Calculated properties

crystal, symmetry, functional, resistivity ρ at 300 K [μΩ·cm]
CaSnAs, "P4/nmm, No. 129", r2SCAN meta-GGA, 32.5
CaMg2Cu2, "I4/mmm, No. 139", DFT (PBEsol), 6.5
ZrNiSiH, "P3m1, No. 156", r2SCAN meta-GGA, 55.7
NaGa4, I4/mmm, r2SCAN meta-GGA, 14.1
ZnAl, P4/nmm, DFT (PBEsol), 4.0
La2Re2I, P63/mmc, r2SCAN meta-GGA, 85.0
BaCdSi, "P63/mmc, No. 194", DFT (PBEsol), 82.5
Lu3ScSb2, "P-4m2, No. 115", r2SCAN meta-GGA, 43.0